According to r²SCAN, S3SiY (P2_1/c) has a mean longitudinal polar phonon of 31 meV.
At the r2SCAN+rVV10 and r2SCAN level, Ba2S2SiTe2 (P2_1/m) shows a mean longitudinal polar phonon of 20 meV.
According to r2SCAN+rVV10 and r2SCAN, CsGeI3 (R3m) has a mean longitudinal polar phonon of 16 meV.
At the r2SCAN+rVV10 and r2SCAN level, Ba3S2Te (P-3m1) shows a mean longitudinal polar phonon of 27 meV.
At the r²SCAN level, CaO6Sn2Sr (Pmc2_1) shows a mean longitudinal polar phonon of 62 meV.
According to r²SCAN, hexagonal perovskite H3MgRb has a mean longitudinal polar phonon of 122 meV.
At the r²SCAN level, Lu7O12Y (I2_12_12_1) shows a mean longitudinal polar phonon of 70 meV.
At the r²SCAN level, Be3N2 (Ia-3) shows a mean longitudinal polar phonon of 130 meV.
According to r2SCAN+rVV10 and r2SCAN, GeO (Imm2) has a mean longitudinal polar phonon of 64 meV.
At the r²SCAN level, AuLaMgP2 (P3m1) shows a mean longitudinal polar phonon of 33 meV.
At the r2SCAN+rVV10 and r2SCAN level, BaS2Te (Imm2) shows a mean longitudinal polar phonon of 22 meV.
According to r2SCAN+rVV10 and r2SCAN, stannite Cu2ZnSiTe4 (I-42m) has a mean longitudinal polar phonon of 26 meV.
At the r2SCAN+rVV10 and r2SCAN level, BaHgS2 (Pmc21) shows a mean longitudinal polar phonon of 24 meV.
At the r²SCAN level, Al3BC3 (P6_3/mmc) shows a mean longitudinal polar phonon of 73 meV.
At the r²SCAN level, AgBaSScSe2 (Cmcm) shows a mean longitudinal polar phonon of 21 meV.
According to r²SCAN, WTeO6 (R-3) has a mean longitudinal polar phonon of 79 meV.
According to r2SCAN+rVV10 and r2SCAN, BaAl2S4 (Cccm) has a mean longitudinal polar phonon of 33 meV.
According to r2SCAN+rVV10 and r2SCAN, Ba2ZnSe3 (Pnma) has a mean longitudinal polar phonon of 22 meV.
At the r²SCAN level, ErFS (P4/nmm) shows a mean longitudinal polar phonon of 43 meV.
At the r²SCAN level, As2CaCd2 (P-3m1) shows a mean longitudinal polar phonon of 26 meV.
According to r²SCAN, KSi (I4_1/acd) has a mean longitudinal polar phonon of 20 meV.
According to r²SCAN, Na5ReO6 (C2/m) has a mean longitudinal polar phonon of 54 meV.
According to r²SCAN, FeRuTe4 (P2/m) has a mean longitudinal polar phonon of 31 meV.
According to r2SCAN+rVV10 and r2SCAN, CuLaSe3Sr (Cmcm) has a mean longitudinal polar phonon of 23 meV.